Calculated properties

Crystal	Space group	System	Method	d(Al–As) of the most stretched bond at tensile strain ε = 0% [Å]	d(Al–As) of the most stretched bond at tensile strain ε = 1.2% [Å]	d(Al–As) of the most stretched bond at tensile strain ε = 3% [Å]	d(Al–As) of the most stretched bond at tensile strain ε = 6% [Å]	d(Al–As) of the most stretched bond at tensile strain ε = 9% [Å]	d(Al–As) of the most stretched bond at tensile strain ε = 12% [Å]
AlAs	F-43m	in uniaxial strain normal to (111), lateral lattice held	r²SCAN	2.457	2.476	2.507	2.565	2.632	2.713